First-principles data

Crystal & System & Method & Remark & ⁸⁹Y principal hyperfine coupling constant (smallest in magnitude) [MHz] & Intermediate-magnitude principal component of A(⁸⁹Y) [MHz] & Largest-magnitude principal component of A(⁸⁹Y) [MHz] \\
\hline
ferroelectric orthorhombic HfO₂ & H in an interstitial position adjacent to an Y-on-Hf substitution, charge +1, spin 1/2, about C1 symmetry, nucleus: Y with 8 O at 2.14 to 3.06 Å and 1 H at 2.75 Å, part of the defect, 2.39 Å from the atom with the most spin & HSE06 & the electron may be partly the host's own; the isotropic part lacks core polarization & 0.21 & 1.81 & 1.89 \\
diamond (C) & substitutional Y dopant, charge +2, spin 3/2, about C3v symmetry, nucleus: Y with 12 C at 2.00 to 2.61 Å, part of the defect, 2.0 Å from the atom with the most spin & HSE06 & hardly checked against measurements for such a metal; the ground state is unsure; the orbital term is left out, and may be large; the isotropic part lacks core polarization & -179 & -193 & -193 \\
cubic Y₂O₃ & N-on-O substitution adjacent to a N-on-O substitution, charge +3, spin 1/2, about C1 symmetry, nucleus: Y with 5 O at 2.15 to 2.31 Å and 1 N at 2.62 Å, 3.35 Å from the atom with the most spin & HSE06 & the isotropic part lacks core polarization & -7.22 & -7.27 & -12.5 \\